D023 ZnCu3 (I4/mmm, #139) by r2SCAN -> share of sunlight that a flat surface absorbs 16 %, plasmonic quality −ε1/ε2 at 300 nm 0.28, reflectance at 300 nm 46 %, transmittance of daylight through a film 10 nm thick 51 %
CsCl-type CdCa by r2SCAN -> share of sunlight that a flat surface absorbs 30 %, plasmonic quality −ε1/ε2 at 555 nm 0.00, reflectance at 555 nm 33 %, transmittance of daylight through a film 10 nm thick 38 %, contrast of the reflectance between polarisations at 555 nm 0 points
InPdMg (F-43m, #216) by r2SCAN -> share of sunlight that a flat surface absorbs 16 %, plasmonic quality −ε1/ε2 at 633 nm 3.87, reflectance at 633 nm 89 %, transmittance of daylight through a film 10 nm thick 50 %
2H-niobium diselenide by r2SCAN+rVV10 -> share of sunlight that a flat surface absorbs 66 %, plasmonic quality −ε1/ε2 at 633 nm 0.00, reflectance at 633 nm 32 %